DFT results

Calculations on Si: silicon with 1 Ge and 1 Sb added, and 3 Si removed, in charge state −1, structure 9fecdb with r2SCAN yield an energy relative to the starting structure of -1.00 eV.